Q: What does r2SCAN give for a (010)-oriented Dy3Sb2Te surface (Immm) (remark: on (010), next to Dy)?
A: The r2SCAN dissociative adsorption energy of NH3 (adjacent fragments) is 0.15 eV.

Q: What does r2SCAN give for a (0001)-oriented Cd2Mg2KAs3 surface (R-3m) (remark: on (0001), N next to K, H to As)?
A: The r2SCAN dissociative adsorption energy of NH3 (adjacent fragments) is 1.15 eV.